First-principles data

Formula	Space group	Theory	Result
Y<sub>3</sub>VO<sub>6</sub>	Cmc2<sub>1</sub>	r²SCAN with the gap of HSE06, with independent particles	k (film, λ = 193 nm) 0.14; film RI at 193 nm 2.40
KSi<sub>6</sub>O<sub>2</sub>N<sub>7</sub>	Cm	r²SCAN with the gap of HSE06, with independent particles	k (film, λ = 193 nm) 0.06; film RI at 193 nm 2.24
Ti<sub>3</sub>W	P2<sub>1</sub>/m	r²SCAN, with independent particles	k (film, λ = 193 nm) 2.22; film RI at 193 nm 0.87; thickness giving an optical density (OD) of 3 at a wavelength of 193 nm 51 nm
TbMnSi	Pnma	r²SCAN, with independent particles	k (film, λ = 193 nm) 2.04; film RI at 193 nm 1.68; thickness giving an optical density (OD) of 3 at a wavelength of 193 nm 53 nm
Ca<sub>7</sub>Ge<sub>3</sub>N<sub>2</sub>	Cmmm	r²SCAN, with independent particles	k (film, λ = 193 nm) 1.55; film RI at 193 nm 0.94
GaPd$_{2}$Pr	Pnma	r²SCAN, with independent particles	k (film, λ = 193 nm) 1.72; film RI at 193 nm 1.29; thickness giving an optical density (OD) of 3 at a wavelength of 193 nm 64 nm
pseudowollastonite-type SrGeO<sub>3</sub>	-	r²SCAN with the gap of HSE06, with independent particles	k (film, λ = 193 nm) 0.17; film RI at 193 nm 1.99
Ba<sub>9</sub>In<sub>3</sub>O<sub>2</sub>	P-3m1	r²SCAN, with independent particles	k (film, λ = 193 nm) 0.96; film RI at 193 nm 0.74